Y2Pt6ZnB (space group R-3m) was studied in r2SCAN meta-GGA, where its resistivity times mean free path along worst axis equals 22.4 ×10⁻¹⁶ Ω m².
Within r²SCAN+rVV10, La2Ge2Se (space group R-3m) is found to have a quadrupole coupling size (Ge) of 53.1 MHz, a highest NQR line (Ge) of 8.85 MHz, a field gradient Vzz (Se) of -1.89 ×10²¹ V/m² and a field gradient's asymmetry (Se) of 0.00.
Zr2Mn3Ni (space group R-3m) was studied in r2SCAN meta-GGA, where its resistivity times mean free path along worst axis equals 19.0 ×10⁻¹⁶ Ω m² and its spin polarisation of current equals 30 %.
KLaVS4 (space group P-1) was studied in r²SCAN+rVV10, where its energy above hull equals 68 meV/atom, its cohesive energy equals 4.88 eV/atom and its density equals 3.26 g/cm³.